First-principles data

monoclinic Ga₄In₂AuAgLa₂ (C2), -0.8% biaxial strain parallel to (001) by vdW-DF-C09 -> density of electronic states g(E) within roughly 0.2 eV on either side of the Fermi level 0.317 states/eV per atom
ScCo4Zn (F-43m), +4.5% uniaxial strain along [111] by HSE06 -> density of electronic states g(E) within roughly 0.2 eV on either side of the Fermi level 0.383 states/eV per atom, spin polarization near the Fermi level 2.52 %, highest spin magnetic moment among all atomic sites 2.103 μ_B, total energy per atom referenced to zero strain 12.29 meV per atom, σ_uniaxial (tensile > 0) -0.408 GPa
La2NiAg (P4/mmm) by HSE06 -> density of electronic states g(E) within roughly 0.2 eV on either side of the Fermi level 0.866 states/eV per atom, average electron speed at the Fermi level 4.840 10⁵ m/s
tetragonal ZnRh₅ (P4/mmm), (001) biaxial strain, ε_∥ = +2.4%, ε_⊥ = 0 by LDA -> density of electronic states g(E) within roughly 0.2 eV on either side of the Fermi level 1.307 states/eV per atom, total energy per atom referenced to zero strain 27.23 meV per atom, mean biaxial stress (tension positive) 12.76 GPa
trigonal Mg₃Ir₂ (P3̄m1) by LAK -> density of electronic states g(E) within roughly 0.2 eV on either side of the Fermi level 0.860 states/eV per atom
tetragonal Sn₄RhIr (P4/mmm) by r2SCAN -> density of electronic states g(E) within roughly 0.2 eV on either side of the Fermi level 0.361 states/eV per atom, Drude plasma energy ħω_p averaged over directions 5.553 eV, Drude ħω_p (ab-plane component) 5.718 eV, free-carrier plasma energy in the c direction 5.208 eV, ρ_0λ within the basal plane 13.05 10⁻¹⁶ Ω m²
tetragonal TiHf₂Sb (P4/mmm) by HSE12s -> density of electronic states g(E) within roughly 0.2 eV on either side of the Fermi level 0.557 states/eV per atom, spin polarization near the Fermi level 18.40 %, highest spin magnetic moment among all atomic sites 1.540 μ_B
monoclinic TiZrTe₄ (P2/m), under +5.4% shear between [010] and [100] by LDA (VWN) -> density of electronic states g(E) within roughly 0.2 eV on either side of the Fermi level 0.384 states/eV per atom
tetragonal Co₂LaGeP (I4mm) by HSE06 -> density of electronic states g(E) within roughly 0.2 eV on either side of the Fermi level 0.430 states/eV per atom, spin polarization near the Fermi level -34.85 %, highest spin magnetic moment among all atomic sites 1.549 μ_B
hexagonal NbTiGe (P6̄2m) by PBEsol -> density of electronic states g(E) within roughly 0.2 eV on either side of the Fermi level 0.755 states/eV per atom, Voigt–Reuss–Hill shear modulus 84.56 GPa, E_Hill 218.1 GPa, C11 279.3 GPa, C12 114.8 GPa, C13 130.8 GPa
cubic RuMn₄Ta (F4̄3m) by PBEsol -> density of electronic states g(E) within roughly 0.2 eV on either side of the Fermi level 0.951 states/eV per atom, Voigt–Reuss–Hill shear modulus 138.2 GPa, E_Hill 359.6 GPa, C11 468.1 GPa, C12 216.9 GPa, C44 147.4 GPa
trigonal HfSiCSn (P3m1), in the unit cell of GeSiCSn by optB88-vdW -> density of electronic states g(E) within roughly 0.2 eV on either side of the Fermi level 0.163 states/eV per atom, average electron speed at the Fermi level 5.704 10⁵ m/s
tetragonal MoAs (P4/nmm) by N12 -> density of electronic states g(E) within roughly 0.2 eV on either side of the Fermi level 0.524 states/eV per atom, average electron speed at the Fermi level 5.213 10⁵ m/s, Drude plasma energy ħω_p averaged over directions 5.624 eV, Drude ħω_p (ab-plane component) 5.842 eV, free-carrier plasma energy in the c direction 5.161 eV, orientationally averaged ρλ figure of merit 9.501 10⁻¹⁶ Ω m²
B2 CdSr by SCAN -> density of electronic states g(E) within roughly 0.2 eV on either side of the Fermi level 0.692 states/eV per atom, average electron speed at the Fermi level 6.287 10⁵ m/s
Ti4AuIn3 (P4/mmm) by optB88-vdW -> density of electronic states g(E) within roughly 0.2 eV on either side of the Fermi level 0.911 states/eV per atom
LaRuZnB2 (I-4m2) by PBEsol -> density of electronic states g(E) within roughly 0.2 eV on either side of the Fermi level 0.669 states/eV per atom, Voigt–Reuss–Hill shear modulus 66.51 GPa, E_Hill 168.9 GPa, C11 227.2 GPa, C12 90.81 GPa, C13 82.14 GPa
TiVMo2N2 (Imm2) by HSE06 -> density of electronic states g(E) within roughly 0.2 eV on either side of the Fermi level 0.400 states/eV per atom
hexagonal GaRuSc (P6̄2m) by r2SCAN -> density of electronic states g(E) within roughly 0.2 eV on either side of the Fermi level 0.511 states/eV per atom
TaZr3C2N2 (Cmmm) by AM05 -> density of electronic states g(E) within roughly 0.2 eV on either side of the Fermi level 0.291 states/eV per atom
trigonal Sn₃S₅Te (P3m1) by rVV10 -> density of electronic states g(E) within roughly 0.2 eV on either side of the Fermi level 0.240 states/eV per atom, Voigt–Reuss–Hill shear modulus 15.56 GPa, E_Hill 40.54 GPa, C11 88.37 GPa, C12 34.16 GPa, C13 18.48 GPa
cubic Sc₆Mg₂O (Fm3̄m) by PBEsol+U -> density of electronic states g(E) within roughly 0.2 eV on either side of the Fermi level 1.080 states/eV per atom
YTi5Al4 (P4/mmm), on the lattice of YSc5Al4 by r2SCAN -> density of electronic states g(E) within roughly 0.2 eV on either side of the Fermi level 0.942 states/eV per atom, spin polarization near the Fermi level 39.62 %, highest spin magnetic moment among all atomic sites 1.285 μ_B
hexagonal ZrO (P-62m), +1.8% shear strain between [0001] and [1-100] by PBEsol -> density of electronic states g(E) within roughly 0.2 eV on either side of the Fermi level 0.053 states/eV per atom, total energy per atom referenced to zero strain 1.810 meV per atom, τ_shear 2.551 GPa
Ni2AuAl (P4/mmm), on the lattice of Ni2AuGa by rSCAN (remark: doubtful: the average over energy may be far from the value at the Fermi level itself, and can even change the other way) -> density of electronic states g(E) within roughly 0.2 eV on either side of the Fermi level 0.324 states/eV per atom